Computed values

* Ta-Ni-Sn compound TaNi2Sn (Fm-3m): hybrid DFT (HSE06) lowest zone-centre optic mode frequency (negative when imaginary) 140.5 cm⁻¹
* 2H-molybdenum(IV) telluride, uniaxial [1-100] strain of -1%: hybrid DFT (HSE06) theoretical VBM–CBM gap 1.21 eV [experiment: unstrained MoTe2 (P63/mmc): band gap 1.0 eV (single crystal, resistivity versus temperature)]
* Au-Sn compound Au5Sn (C2/m): DFT (r2SCAN) average Au-site bond length (12 nearest neighbors) 2.964 Å
* CuScAl4O8 (copper scandium aluminum oxide) (R3m): AM05 effective mass of electrons 0.46 m_e
* Cu2HgGeSe2Te2 (Fmm2), +1.6% (010) biaxial strain: hybrid DFT (HSE06) (remark: doubtful) theoretical VBM–CBM gap 0.37 eV
* HfZr2S6 (hafnium zirconium sulfide) (P-31m): rVV10 theoretical VBM–CBM gap 0.85 eV
* RbAuSeTe2 (C2/c): DFT (r2SCAN) formation energy from the elements -0.50 eV atom⁻¹
* MgIn2SnO6 (magnesium indium tin oxide) (R3), uniaxial [1-100] strain of +1%: SCAN0 theoretical Eg^dir 4.532 eV
* Pb2Ag2SeTeF2 (P4mm): AM05 average volume per atom 20.9 Å³ per atom
* Ti-Zn compound TiZn3 (P63/mmc), in the ZrZn3 lattice: DFT-PBEsol bulk resistivity at room temperature 52.1 micro-ohm cm
* SrCa2F6 (P-31m), +0.8% biaxial strain in the (0001) plane: HISS (remark: without LO-TO splitting) ω_max(Γ) 389 cm⁻¹
* Ag3BiSe4 (C2/m): LAK (remark: doubtful: it includes the strain energy of another functional's geometry) formation energy from the elements -0.12 eV atom⁻¹
* In4SiO8 (C2/m): MACE-MPA-0 (machine-learned potential) VRH shear modulus G 39.74 GPa, polycrystalline Young's modulus (Hill) 104.8 GPa, VRH Poisson's ratio 0.319, aggregate compressional wave velocity VP 5.095 km s⁻¹, transverse elastic wave velocity in the polycrystal 2.627 km s⁻¹, elastic Debye temperature θD 366.4 K
* W-Al compound WAl (P4/nmm): OFR2 average volume per atom 15.2 Å³ per atom
* GaAl2N3 (gallium aluminum nitride) (P3m1), uniaxial [0001] strain of -1%: MACE-MPA-0 (machine-learned potential) average volume per atom 10.9 Å³ per atom
* La3Sb2Te (P-3m1): DFT (r2SCAN) lowest zone-centre optic mode frequency (negative when imaginary) 67.71 cm⁻¹